Computed values

gaseous Y(MeCp)3
functional: PBE0-D3(BJ)
total dipole moment: 0.79 D
E(HOMO): -5.45 eV
calculated HOMO–LUMO gap: 4.28 eV
E_ZPVE: 877.7 kJ/mol
S° at T = 298 K: 585 J/(mol K)
wavenumber of the strongest IR-active mode in the harmonic approximation: 786 cm⁻¹

gaseous Fe(CO)3(NH3)⁻, doublet, anion of: amminetricarbonyliron
functional: ωB97X-D3(BJ)
Hirshfeld charge on Fe: -0.18 e
least positive net Hirshfeld charge on one coordinated CO: -0.36 e
most positive Hirshfeld charge on a single CO ligand: -0.30 e
Hirshfeld partial charge of the ammonia ligand: 0.20 e
Hirshfeld spin density on Fe: 1.20
lowest spin population on any one carbonyl ligand from Hirshfeld analysis: -0.08